First-principles data

RhCl(PF₃)₂* → RhCl(PF₃)* + PF₃* on Rh(111) precovered with 10.2 Si atoms/nm², slab cell with a surface area of 1.57 nm²
functional: rev-vdW-DF2
remark: this method missed its lab check on clean surfaces' barriers; the surface itself rearranges; only an estimate, as no saddle converged
E_TS − E(gas-phase reactant): -3.30 eV

elementary step HCOOH* → COOH* + H* over Mo(110) in the presence of 1.7 adsorbed PhEt molecules per nm², 1.75 nm² cell, PhEt: ethylbenzene
functional: optB88-vdW//rev-vdW-DF2
remark: the same calculation in rev-vdW-DF2 missed its lab check on clean surfaces' barriers; the barrier may be too high, as the path starts above the reactants' lowest state; the search may have missed a lower arrangement of the layer; any barrier to entering the layer is left out
E_TS − E(gas-phase reactant): -1.23 eV

reaction RuCp2* → Ru(Cp)* + (Cp)* on Ru(10-15) precovered with 1.8 (Cp) per nm², slab cell with a surface area of 1.69 nm²
functional: RPBE//rev-vdW-DF2
remark: the barrier may be too high, as the path starts above the reactants' lowest state
E_TS − E(gas-phase reactant): 1.76 eV